Calculated properties

Sc2Ba2O5 [P4/mmm], P = 3 GPa / hybrid DFT (HSE06) (remark: doubtful) / hole eff. mass (directional harmonic avg.): 1.136 m₀
indium sesquioxide [Cmc21] / DFT (r2SCAN) (remark: doubtful) / hole eff. mass (directional harmonic avg.): 2.618 m₀
TiGeO4 [I-4], +0.75% biaxial strain in the (001) plane / DFT (PBEsol) (remark: doubtful) / hole eff. mass (directional harmonic avg.): 3.115 m₀
In2LuYO6 [P-3m1] / DFT (PBEsol) (remark: doubtful) / hole eff. mass (directional harmonic avg.): 1.317 m₀
PbZn7O8 [P3m1], +4.5% biaxial strain in the (0001) plane / DFT (PBEsol) / hole eff. mass (directional harmonic avg.): 1.321 m₀ / strain energy per atom: 27.29 meV atom⁻¹ / ⟨σ∥⟩ (tension positive): 7.506 GPa
K4Na2PBi [P-6m2] / mTASK / hole eff. mass (directional harmonic avg.): 0.919 m₀
scheelite zirconium orthogermanate, +6.75% shear, axes [100] and [001] / hybrid DFT (HSE06) (remark: doubtful) / hole eff. mass (directional harmonic avg.): 1.185 m₀
calcium disulphide [Pna21] / OFR2 (remark: doubtful) / hole eff. mass (directional harmonic avg.): 0.745 m₀
Nb2SrSe6 [P-31m] / DFT (r2SCAN) / hole eff. mass (directional harmonic avg.): 0.480 m₀ / optical transition energy (median): 2.034 eV
YSb2O4Cl [P4/mmm] / r2SCAN+SOC / hole eff. mass (directional harmonic avg.): 0.723 m₀
3R-gallium(II) selenide, uniaxially strained by +1.5% along [11-20], zero transverse strain / HLE17 / hole eff. mass (directional harmonic avg.): 0.467 m₀; vs expt.: GaSe (phase not stated): hole mass = 0.5 m_e (density-of-states, approximate value, p-type, Hall constant)
SnZn4Se5 [I-4m2] / TASK / hole eff. mass (directional harmonic avg.): 1.002 m₀
brownmillerite-type In2Sr2O5, +1.6% isotropic strain within the (100) plane / DFT (PBEsol) (remark: doubtful) / hole eff. mass (directional harmonic avg.): 0.783 m₀
ordered Cd0.4Hg0.6S0.4Te0.6 [Cm] / MGGAC / hole eff. mass (directional harmonic avg.): 0.432 m₀
La2NaO3H [Immm] / r2SCAN+rVV10 / hole eff. mass (directional harmonic avg.): 2.659 m₀
C4H5BrClN3 [P-1], +4.5% biaxial strain in the (001) plane / rVV10 (remark: doubtful) / hole eff. mass (directional harmonic avg.): 2.368 m₀
Ga4AlNP4 [R3m] / MS1 / hole eff. mass (directional harmonic avg.): 0.275 m₀
ordered In0.5Ga0.25Al0.25Sb [Amm2] / DFT (r2SCAN) (remark: doubtful: the gap is so narrow that the bands may be inverted) / hole eff. mass (directional harmonic avg.): 0.055 m₀
C2H4O2SSe [Pc], P = 3 GPa / rVV10 / hole eff. mass (directional harmonic avg.): 1.273 m₀
lanthanum orthotantalate [I41/amd] / DFT (r2SCAN) (remark: doubtful) / hole eff. mass (directional harmonic avg.): 1.657 m₀
Mg6SnO8 [Fm-3m], +1.5% biaxial strain in the (001) plane / hybrid DFT (HSE06) (remark: doubtful) / hole eff. mass (directional harmonic avg.): 1.502 m₀
C26H26Br2N2O3 [P-1] / rVV10 (remark: doubtful) / hole eff. mass (directional harmonic avg.): 2.099 m₀
RuAsSe [P21/c], in the unit cell of FeAsSe / DFT (PBEsol) / hole eff. mass (directional harmonic avg.): 0.720 m₀
ordered RbTa0.5Nb0.5O3 [Imm2], in the unit cell of K2TaNbO6 / DFT (PBEsol) (remark: doubtful) / hole eff. mass (directional harmonic avg.): 1.393 m₀